Computed values

With HSE06, we obtain for Mn₃Sn(PO₄)₆ (#1) a theoretical direct gap E_g^dir of 0.79 eV and a theoretical E_g^SOC of 0.77 eV.
With r2SCAN+rVV10, we obtain for Cs2PtBr2F4 (I4/mmm) a theoretical direct gap E_g^dir of 1.68 eV and a theoretical E_g^SOC of 1.47 eV.
Calculations on KScP₂Se₇ (#5) with HSE06 yield a theoretical direct gap E_g^dir of 2.24 eV and a theoretical E_g^SOC of 2.21 eV.
Calculations on LuO(NO₃) (#39) with r2SCAN+rVV10 yield a theoretical direct gap E_g^dir of 3.19 eV.
Calculations on Cs₃KHg₂H₈ (#164) with HSE06 yield a theoretical direct gap E_g^dir of 4.26 eV, a theoretical E_g^SOC of 4.22 eV and a theoretical E_g^dir (with SOC) of 4.22 eV.
With HSE06, we obtain for Cs₂Na₃Cl₅ (#71) a theoretical direct gap E_g^dir of 5.78 eV and a theoretical E_g^SOC of 5.75 eV.
With HSE06, we obtain for FrSrAsO4 (P21/m) a theoretical direct gap E_g^dir of 5.45 eV, a theoretical E_g^SOC of 5.45 eV and a theoretical E_g^dir (with SOC) of 5.46 eV.
Calculations on LaBSe₃ (#14) with HSE06 yield a theoretical direct gap E_g^dir of 2.15 eV and a theoretical E_g^SOC of 1.81 eV.
With HSE06, we obtain for C12H11CdCl2N5O3 (P-1) a theoretical direct gap E_g^dir of 3.22 eV and a theoretical E_g^SOC of 3.22 eV.
Calculations on Li4BiRhO6 (C2) with r2SCAN yield a theoretical direct gap E_g^dir of 1.42 eV and a theoretical E_g^SOC of 1.22 eV.
With HSE06, we obtain for C₂H₆O₆Sr (#19) a theoretical direct gap E_g^dir of 7.09 eV and a theoretical E_g^SOC of 7.09 eV.
Calculations on KCeCu₂F₈ (#97) with r2SCAN+U yield a theoretical direct gap E_g^dir of 0.13 eV.